Simulation summary

## orthorhombic ScTi$_{3}$ in Cmcm
r2SCAN meta-GGA results
density of states within about 0.2 eV of the Fermi energy: 0.823 states/eV per atom